α-cristobalite SiO<sub>2</sub>(101) surface with 4.9 single silanol groups per nm², band of the O-H stretch of weakly hydrogen-bonded OH bonded to Si (one mode per cell) at the reacting site after the step O-HfCl3* + Me2NNH2 → O-HfCl2(NHNMe2)* + HCl (earlier: HfCl4 binds at O-H and loses Cl as HCl), lateral cell size 1.6 nm² | PBEsol (remark: not checked against measurements; the product may have lower forms) | out-of-plane IR intensity per cell: 5.1 km/mol
clean Ir(111) surface, band of the Ir-H stretch of IrH bonded to 9 Ir and Si (one mode per cell) at the reacting site after the step SiH2Cl* → SiH2* + Cl* (earlier: SiH2Cl2 dissociates at its bond to Cl), lateral cell size 1.0 nm² | PBEsol (remark: not checked against measurements; one H had left the Si atom beforehand, which the equation doesn't show; the product may have lower forms) | out-of-plane IR intensity per cell: 0.5 km/mol
Si(001)-2×1 without spectator adsorbates, band of the antisymmetric Si-H stretch of SiH2 bonded to two Ge (one mode per cell) at the reacting site before the step SiH2* → SiH* + H* (bridging neighbouring atoms of two dimers in one row (Ge and Ge)), lateral cell size 2.4 nm² | r²SCAN+rVV10 (remark: not checked against measurements) | out-of-plane IR intensity per cell: 28 km/mol
amorphous Si<sub>3</sub>N<sub>4</sub> with surface NH<sub>2</sub> (4.3 nm⁻²) and NH (4.3 nm⁻²), band of the rock of NH2 bonded to Si (the lower in wavenumber of 2 such; one mode per cell) at the reacting site after the step N-H* + HfCl4 → N-HfCl3* + HCl, lateral cell size 1.2 nm² | PBEsol (remark: not checked against measurements; one small patch, and a learned potential made the glass; the product may have lower forms) | out-of-plane IR intensity per cell: 4.8 km/mol
hydroxylated m-HfO<sub>2</sub>(-111) surface (OH coverage: 2.3 nm⁻² terminal, 2.3 nm⁻² bridging), band of the bend of OH bonded to two Hf (the 2nd highest in wavenumber of 3 such; one mode per cell) at the reacting site after the step O-H* + HfCl4 → O-HfCl3* + HCl, lateral cell size 1.3 nm² | r²SCAN+rVV10 (remark: not checked against measurements; the product may have lower forms) | out-of-plane IR intensity per cell: 18 km/mol
clean Ru(0001) surface, band of the skeletal bend at N bonded to two C and two Ru (mixed with the skeletal bend at Ru bonded to N and 9 Ru; torsion of CH3 bonded to N; the lower in wavenumber of 2 such; one mode per cell) at the reacting site after the step Ta(NMe2)5 → Ta(NMe2)4* + NMe2*, lateral cell size 1.0 nm² | r²SCAN+rVV10 (remark: not checked against measurements; the product may have lower forms) | out-of-plane IR intensity per cell: 1.0 km/mol